DFT results

When HfCl4 adsorbed on a full inhibitor layer of aniline (bound by aniline → C6H6N* + H*; 1.7 per nm²) on bare amorphous HfO2 surface (at a gas pressure of 10 Pa, in a 1.19 nm² simulation cell) is calculated with transition-state theory on HSE06-D3(BJ)//r2SCAN+rVV10 (remark: not checked against measurements; one patch of a glass that a learned potential made; with estimated vibrations), the log10 of the equilibrium fractional coverage by the intact molecule, ignoring reactions (250 °C) is 0.0.

When the reaction C2F3O2* + H2 → CF3COOH + H* at a full inhibitor layer of CF3COOH (bound by CF3COOH → C2O2F3* + ½ H2; 6.3 per nm²) on bare ruthenium(0001) (cell footprint 1.57 nm²) is calculated with r2SCAN+rVV10, the H-O distance at the transition state (a bond that the reaction forms) is 1.13 Å, the H-H distance at the transition state (a bond that the reaction breaks) is 1.19 Å, the O-Ru distance at the transition state (a bond that the reaction breaks, shorter of two) is 2.17 Å, the O-Ru distance at the transition state (a bond that the reaction breaks, longer of two) is 2.19 Å, the lower bound on the transition state's imaginary frequency is 891 cm-1 and the zero-point correction to the transition-state energy (relative to the separated reactants) is 0.07 eV.

We ran transition-state theory on rev-vdW-DF2//r2SCAN+rVV10 on the reaction [C4H9S]* + Hf(MeCp)2Me2 → Me* + [C4H9S]Hf(MeCp)2Me (Hf(MeCp)2Me2 = dimethylbis(methylcyclopentadienyl)hafnium) at a full inhibitor layer of butanethiol (bound by BuSH → C4H9S* + ½ H2; 6.1 per nm²) on bare copper(111) (at a gas pressure of 10 Pa, in a 1.48 nm² simulation cell) (remark: not checked against measurements; a structure isn't fully relaxed; a surface atom is drawn up, over an unknown barrier; an inhibitor lifts off the surface, over an unknown barrier; from a constrained structure, not a true saddle; its electronic state is in doubt; with estimated vibrations) and found that its log10 of the rate constant of the reaction from the adsorbed state in s⁻¹ (250 °C) is -22.7.

We ran transition-state theory on rev-vdW-DF2//r2SCAN+rVV10 on the reaction Hf(NMe2)4 → C8H23HfN4* + H* (by C-H scission, on the surface's metal atoms; Hf(NMe2)4 = tetrakis(dimethylamido)hafnium) at a full inhibitor layer of aniline (bound by aniline → C6H6N* + ½ H2; 3.5 per nm²) on (2×1) oxygen-covered W(110) surface (½ ML in threefold sites) (at a gas pressure of 10 Pa, in a 1.70 nm² simulation cell) (remark: not checked against measurements; a product has no bond to the surface, and might desorb; assumes that the H is carried off; with estimated vibrations) and found that its log10 of the net rate per site in s⁻¹, ignoring competing reactions (150 °C) is -23.2, its log10 of the net rate per site in s⁻¹, ignoring competing reactions (250 °C) is -20.1 and its log10 of the net rate per site in s⁻¹, ignoring competing reactions (350 °C) is -18.0.

When bis(hexafluoroacetylacetonato)copper adsorbed on methylated amorphous SiO2 with 2.8 Si-CH3/nm² and 1.4 OH/nm² (model of SiOCH) (at a gas pressure of 10 Pa, in a 2.90 nm² simulation cell) is calculated with transition-state theory on rev-vdW-DF2//r2SCAN+rVV10 (remark: not checked against measurements; one patch of a glass that a learned potential made; the slab may have a lower form), the log10 of the equilibrium fractional coverage by the intact molecule, ignoring reactions (250 °C) is -6.3.

When the reaction O-H* + Ru(acac)2(CO)2 → O-Ru(acac)(CO)2* + Hacac (Ru(acac)2(CO)2 = bis(acetylacetonato)dicarbonylruthenium) on TiN(111), with a full layer of O in the places of the next N, and H on one O in three (1.62 nm² cell) is calculated with optB88-vdW//r2SCAN+rVV10 (remark: not checked against measurements), the reaction energy (from the separated reactants to the separated products) is -0.36 eV and the reaction energy (from the separated reactants to the separated products, with the surface annealed) is -0.62 eV.

We ran optB88-vdW//r2SCAN+rVV10 on the reaction Ru(acac)3 → C15H20O6Ru* + H* (by C-H scission, on the surface's metal atoms; Ru(acac)3 = tris(acetylacetonato)ruthenium) on bare cubic-phase TaN(100) with a distortion (cell footprint 1.54 nm²) (remark: not checked against measurements; a structure isn't fully relaxed; its electronic state is in doubt; the ideal slab's distortion is peculiar to this cell) and found that its reaction energy (from the separated reactants to the adsorbed products) is -6.09 eV.

We ran rev-vdW-DF2//r2SCAN+rVV10 on MoCl5 adsorbed on a full inhibitor layer of phenol (bound by phenol → C6H5O* + H*; 1.7 per nm²), less one molecule per cell, on amorphous Si3N4 surface with 4.3 NH2 nm⁻² and 4.3 NH nm⁻² (cell footprint 1.16 nm²) (remark: not checked against measurements; its electronic state is in doubt; one patch of a glass that a learned potential made; the slab has a lower form) and found that its molecular adsorption energy (negative if bound) is -1.41 eV.

We ran transition-state theory on r2SCAN+rVV10 on the reaction Ge-H* + Si3H8 → Ge-SiH2(SiH3)* + SiH4 on Si0.5Ge0.5(100)-(2×1), with one H on each dimer atom (1.22 nm² cell, gas at 10 Pa) (remark: this method missed its lab check on sticking probabilities; one random arrangement of the alloy; with estimated vibrations) and found that its log10 of the prefactor of the reaction from the adsorbed state in s⁻¹ (250 °C) is 12.5 and its log10 of the rate constant of the reaction from the adsorbed state in s⁻¹ (250 °C) is -7.0.

When the reaction Ru(EtCp)* + H2 → RuH(EtCp)* + H* (with that H on an atom that held the fragment) on amorphous MoO3 with 4.1 OH per nm² (a model of molybdenum's native oxide), carrying the product of O-H* + Ru(EtCp)(NC4H4) → O-Ru(EtCp)* + pyrrole (cell footprint 1.46 nm²) is calculated with optB88-vdW//r2SCAN+rVV10 (remark: not checked against measurements; one patch of a glass that a learned potential made; the precursor's own reaction is doubtful), the reaction energy (from the separated reactants to the adsorbed products) is -0.07 eV.